Simulation summary

Crystal & Symmetry & Functional & Remark & Excess enthalpy over a mechanical mixture of R-3m Ni3Zn3Ga and R-3m Ni3Al3Ga [meV atom⁻¹] \\
\hline
Ni3AlZn2Ga & C2/m & SCAN & doubtful: it includes the strain energy of another functional's geometry & 1.882 \\